RPBE//r²SCAN+rVV10 predicts that the etch step (*Si)2(*SiI)SiI + H2O(g) → (*Si)2SiI(OH) + *SiHI (H2O breaking the Si-Si dimer bond) on Si(100)-(2×1), with one I on each dimer atom (1.18 nm² cell) (remark: r2SCAN+rVV10 missed its lab check on barriers; a higher saddle may lie on the way; a lower path may exist; includes the strain of a crowded layer) has an E_a (from the adsorbed state) of 2.79 eV, a transition-state energy relative to the separated reactants of 2.81 eV and a reverse activation energy of 1.32 eV.
HSE06 on r²SCAN geometries gives a Ga atom (bonded to 4 O; 2.61 Å from the defect) at an O vacancy (charge +2; the missing O was bonded to 3 In and 1 Ga; nearest metals In at 2.2 Å, In at 2.3 Å, In at 2.5 Å, Ga at 2.6 Å and Ga at 3.1 Å) in amorphous oxide with a metal composition of In:Ga:Zn = 2:1:3 (remark: such values missed their lab check; a learned potential made the glass) a C_Q (e²qQ/h) of ⁷¹Ga of -12.4 MHz.
hybrid DFT (HSE06) predicts that the germanium–vacancy complex (GeAl–VO) in alpha-aluminum oxide (space group No. 167) (μ_tot(q = +3) = 0 μB, μ_tot(q = +2) = 1 μB, q = +3 in a metastable atomic configuration) (remark: one charge is never the lowest (negative U); the pair isn't bound at some charges) has a mass-weighted atomic displacement between the relaxed +3 and +2 charge states of 2.83 amu^½ Å and a maximum ionic displacement between the +3 and +2 charge states of 0.28 Å.
DFT (r2SCAN) gives substitutional bismuth on an tantalum site in a-Ni50Ta50 (arithmetic mean over sites) (remark: not checked against measurements; a learned potential made the glass; only 2 sites gave a value) a site-substitution energy against elemental bulk Bi and Ta of 1.56 eV.
ωB97X-D3(BJ) gives the gas-phase ligand-exchange TS for WO2Cl2 + In(CH3)3 → WO2(CH3)Cl + In(CH3)2Cl (singlet reaction channel) an imag. freq. (abs. value) of 94 cm⁻¹, a r(O–In) for the extra bond linking the two reactants of 2.41 Å, an O-In Mayer bond order (extra bond between the reactants) of 0.15 and a net Hirshfeld charge on the first reactant moiety of 0.08 e.
scalar-relativistic r²SCAN predicts that an isolated neutral Lu–Pb atom pair (lowest unrestricted SCF solution located) has a N_α − N_β at R = 0.45 Å of 1, a N_α − N_β at R = 0.5 Å of 3, a N_α − N_β at R = 0.6 Å of 3, a N_α − N_β at R = 0.7 Å of 1, a N_α − N_β at R = 0.8 Å of 1 and a N_α − N_β at R = 0.9 Å of 1.
DD-r²SCAN + one-dimensional multiphonon theory with HSE06 coupling gives a phosphorus-on-silicon substitution (PSi) in zircon-type ZrSiO4 (μ_tot(q = 0) = 1 μB, μ_tot(q = -1) = 0 μB, q = 0 in a metastable atomic configuration) (remark: one charge is never the lowest (negative U); it has rearranged away from the named sites; a lower electronic state was found; one vibration describes it poorly; near or past the s-wave limit, so it only shows fast capture; such values missed their lab check badly, and real capture can be far faster) a direct multiphonon electron capture cross-section at 300 K, charge state 0 of 9.1e-13 cm².
PBEsol on HSE06 geometries gives the aluminum–hafnium complex (AlGe–HfGe) in quartz-type germania (charge 0, spin 1/2, about C1 symmetry, nucleus: Ge with 4 O at 1.73 to 1.75 Å, 3.62 Å from the atom with the most spin) (remark: HSE06, which gave the structure, may spread the hole too far) a spin density integrated over the atom's Voronoi cell of -0.002 electrons.
rev-vdW-DF2 gives an ordered monolayer of the alkyne C12H5F17 (R-C≡CH → RCC* + ½ H2, R = 1H,1H,2H,2H-perfluorodecyl) on bare Rh(111) substrate (remark: not checked against measurements; a small difference, which magnifies errors) a grafting energy per additional molecule between grafting densities of 2.30 and 2.68 nm⁻² (negative = favourable) of -3.0 eV and a grafting energy per additional molecule between grafting densities of 2.68 and 3.22 nm⁻² (negative = favourable) of -2.5 eV.
harmonic transition-state theory on optB88-vdW//rev-vdW-DF2 gives the reaction (CH3)3CNH2* → CH3C(CH2)(CH3)NH2* + H* on Ir(111) precovered with 1.9 (MeCp) per nm² (1.61 nm² cell) (remark: the same calculation in rev-vdW-DF2 missed its lab check on clean surfaces' barriers; any barrier to entering the layer is left out; may be too fast, as any rise to the separated fragments isn't counted) a common logarithm of the reaction probability per surface collision from the gas phase at 300 °C, layer blocking not included of -1.3.
HISS predicts that the oxygen vacancy with added NH near the interface of amorphous Al2O3 on β-Ga2O3(-201) (1.1 Å into the a-Al2O3 from interface 1) (remark: one site in one model; shallow levels aren't counted; the passivant doesn't stay bonded at the defect; includes a wider rearrangement of the stack; a more oxidized form may be more stable; a charge that is stable in HSE06 wasn't tried in r2SCAN) has a stable defect charge with Fermi energy at the valence band top of β-Ga2O3 of 6 e and a preferred charge state for Fermi level at CBM (β-Ga2O3) of 0.00 e.
DFT (r2SCAN) predicts that a carbon-on-oxygen substitution (CO) in ordered Hf0.5Zr0.5O2 (space group No. 7) (O site, CN = 2 Hf + 2 Zr, ⟨d⟩ = 2.19 Å, M = 0 μB (q = +2) and 1 μB (q = +1), metastable geometry for q = +2) (remark: one charge is never the lowest (negative U); the host also self-traps holes; such barriers missed their lab check, and real ones can be far lower) has a classical hole capture barrier at charge +1 from the configuration coordinate diagram of 0.14 eV and an E_b (Marcus), hole capture, q = +1 of 0.09 eV.
LAK + Landauer transport gives the Σ3 (111) symmetric tilt grain boundary about the [1-10] axis in CsCl-type NiAl, with Zn substituting for Ni (with 1.76 solute atoms per square nanometre) (remark: the same calculation in r2SCAN missed its lab check on pure metals' clean boundaries; may not be converged) a solute-induced increase in specific grain boundary resistance of 0.038 fΩ m², an AR of 0.756 fΩ m², a R̄ of 44.9 % and a specific Landauer conductance (per unit area) of 0.5943 ×10¹⁵ S/m².
DFT (r2SCAN) gives a Ga atom (neighbours O at 1.86, 1.87, 1.88 and 1.98 Å; H at 1.97 Å; nearest metal Ga at 2.91 Å; 1.97 Å from the defect) at an O vacancy holding one H (charge 0; as H on metal; the missing O was bonded to 3 Ga; nearest metals Ga at 1.5 Å, Ga at 1.7 Å, Ga at 2.7 Å, Ga at 2.8 Å and Ga at 3.4 Å) in Ga2O3 in the amorphous phase (remark: not checked against measurements; a learned potential made the glass; this method's Ga and In couplings were 30 to 70% too small in two measured radicals; the isotropic part lacks core polarization; this form is never the stable one in HSE06) an isotropic ⁶⁹Ga hyperfine interaction A_iso of 207 MHz, a smallest-magnitude principal value of the ⁶⁹Ga hyperfine tensor of 195 MHz, an intermediate-magnitude ⁶⁹Ga A-tensor principal component of 198 MHz and a ⁶⁹Ga hyperfine coupling A_zz (largest-magnitude principal value) of 227 MHz.
DFT (r2SCAN) predicts that Mo segregant at the Ti-terminated Ir(111)/TiN(111) coincidence interface (one impurity atom per 1.02 nm², near-coincidence match of 16:13 surface cells, in-plane rotation 13.9°, misfit accommodated by straining TiN 0.8% and 0.8%) (remark: this method missed its lab check; an idealized interface, with no sites tried inside the TiN; the conductor would break within itself first) has a Rice-Wang strengthening energy per solute atom (positive = strengthening, negative = embrittling), solute remaining on the TiN surface of 3.04 eV and a W_sep(segregated) − W_sep(clean) per unit area, solute on the TiN fracture surface of 0.48 J/m².
HSE06-D3(BJ)//r²SCAN+rVV10 predicts that the etch step *YF2 + *O + HF(g) + HF(g) → *YF2-F + *O-H + HF(g) (HF splitting its H-F bond over YF2 and O, with a second HF as the proton's relay) on bixbyite Y2O3(111) with a fluorinated surface holding 9.3 F per nm² (initial-state d(Y–O) = 2.20, 2.22, 2.28, 2.33 Å, d(Y–F) = 2.29, 2.38 Å, 1.94 nm² surface cell) (remark: not checked against measurements; no saddle was found; the barrier from the intact adsorbed state is unknown; the surface has many forms, and lower ones may exist) has a max(E_later − E_earlier) over all pairs of states on the reaction pathway, desorption included of 0.78 eV.
RPBE on r²SCAN geometries predicts that Ge migration by the vacancy mechanism in Mo2C (space group Pbcn) (on Mo's site, paired with a vacancy of Mo, axes a < c < b) (remark: not checked against measurements) has a vacancy–solute binding energy, positive for attraction of 1.10 eV.
DFT (r2SCAN) gives molybdenum on a zirconium site at a coherent twin boundary on (111) passing through the cation plane in zirconium nitride (ZrN) (space group No. 225) a net atomic charge of Mo from Bader analysis, site nearest the fault plane of 1.04 e, a distance between molybdenum and its closest atom, for Mo on the site nearest the fault plane of 2.302 Å, a Bader charge of Mo far from the fault of 1.12 e, a shortest interatomic distance to Mo at a site far from the fault of 2.311 Å and a relaxation volume far from the fault of -3.8 Å³.
HSE06 at r²SCAN's lattice gives the boron–carbon complex (BSi–CSi) in 3C-silicon carbide (space group No. 216) (3C polytype, charge 0, Cs symmetry, local vibrational mode: the highest of 6, mostly of atoms other than the defect's C and B, in a phonon gap) (remark: its lab check passed, but had no case like this) a harmonic frequency ω of 722 cm⁻¹.
harmonic transition-state theory on RPBE//rev-vdW-DF2 gives the splitting of surface-bound SiBrI into surface-bound SiI and one bromine adatom on the silicon/titanium-terminated (131) face of C54 TiSi2 (a-axis shortest, c-axis longest) (remark: a bond is so stretched that an adsorbate may be little more than its pieces; further bonds break past the saddle) a log10 of the forward rate constant in s⁻¹ at 200 °C of 12.1, a log10 of the forward rate constant in s⁻¹ at 300 °C of 12.2 and a log10 of the forward rate constant in s⁻¹ at 400 °C of 12.2.
hybrid DFT (HSE06) predicts that a palladium-on-titanium substitution (PdTi) in rutile titanium dioxide (space group No. 136) (charge -1, spin 1/2, about D2h symmetry) has a sum of O atomic spin populations of 0.20 electrons, a sum of Pd atomic spin populations of 0.64 electrons and a sum of Ti atomic spin populations of 0.17 electrons.
G0W0@ωB97X-D3(BJ)//ωB97X-D3(BJ) predicts that gaseous Ru(PhEt)(dmbd) (name: (2,3-dimethylbutadiene)(ethylbenzene)ruthenium) (remark: not checked against measurements) has a binding energy of occupied level 1, counted from the highest, with levels of like energy grouped of 6.7 eV, a binding energy of occupied level 2, counted from the highest, with levels of like energy grouped of 7.1 eV, a binding energy of occupied level 3, counted from the highest, with levels of like energy grouped of 7.5 eV, a binding energy of occupied level 4, counted from the highest, with levels of like energy grouped of 7.8 eV, a binding energy of occupied level 5, counted from the highest, with levels of like energy grouped of 8.5 eV and a binding energy of occupied level 6, counted from the highest, with levels of like energy grouped of 9.9 eV.
HSE06 on r²SCAN+rVV10 geometries gives non-polar orthorhombic (Pbcn) HfO2 with Si on 6.25% of the cation sites and Sn on 6.25% of the cation sites (stress-free, one quasi-random Hf28Si2Sn2O64 cell) (remark: not checked against measurements; the polar phase is strongly distorted) an energy referenced to the polar Pca21 structure of -32.1 meV per formula unit.
HSE06-D3(BJ) gives the band of the antisymmetric deformation of CH3 bonded to Si (6 modes per cell) at the reacting site after the step O-H* + SiMe3(NMe2) → O-SiMe3* + HNMe2 on α-quartz SiO2(10-10) slab with vicinal silanols at 7.6 per nm² (in-plane cell area of 1.3 nm²) (remark: not checked against measurements; the product may have lower forms) an absolute IR intensity A per cell (E-field perpendicular to the surface) of 9.6 km/mol.